First-principles data

[ωB97M-V//PBE0-D3(BJ)] gas-phase reaction HfCp2(NEtMe)2 → HfCp2(NEtMe) + NEtMe (remark: not checked against measurements): bond dissociation enthalpy at 298 K = 316.3 kJ/mol, Gibbs energy of reaction at 298 K and 1 bar = 249 kJ/mol, Gibbs energy of reaction at 500 K and 1 bar = 204 kJ/mol, Gibbs energy of reaction at 700 K and 1 bar = 160 kJ/mol